{"compound": "metathesis reaction TaH3F2 + BH3 → TaH4F + BH2F in the gas phase", "method": "collision-limit rate theory on ωB97M-V//ωB97X-D3(BJ)", "remark": "not checked against measurements; no saddle was found, and the real rate may be far lower; the pair may be trapped as a complex", "log10 of an upper bound on the reaction probability per collision (100 °C, high-pressure limit)": -10.0, "log10 of an upper bound on the reaction probability per collision (200 °C, high-pressure limit)": -7.6, "log10 of an upper bound on the reaction probability per collision (300 °C, high-pressure limit)": -6.0, "log10 of an upper bound on the reaction probability per collision (400 °C, high-pressure limit)": -5.0}
{"compound": "zircon-type HfSiO4", "system": "Mn interstitial defect, in the lowest form on its migration path", "method": "HSE06", "remark": "the supercell may bias an open shell's anisotropy; not checked against measurements", "lowest principal value of the elastic dipole (positive if it expands the crystal) (charge +3, Fermi level at the valence band top) [eV]": 12.5, "middle principal value of the elastic dipole (positive if it expands the crystal) (charge +3, Fermi level at the valence band top) [eV]": 14.7, "highest principal value of the elastic dipole (positive if it expands the crystal) (charge +3, Fermi level at the valence band top) [eV]": 21.9}